Crystal & Space group & System & Theory & Result \\
\hline
HgSnCl4 & - & sheet & HSE03 & electron affinity (EA) 4.75 eV \\
monoclinic CoV$_{2}$S$_{2}$Se$_{2}$ & Cm, #8 & (001) in-plane biaxial strain of +1% & LDA & calculated band gap E$_{g}$ 0.00 eV \\
PbCdSe2 & R-3m & at 1 GPa & PET-MAD-S 1.6 (machine-learned potential) & V/N 25.6 A^3/atom \\
orthorhombic Cd$_{2}$Hg$_{2}$Cl$_{3}$I$_{5}$ & Pmm2, #25 & - & PBE+D3(BJ) & effective mass of electrons 0.26 m_0 \\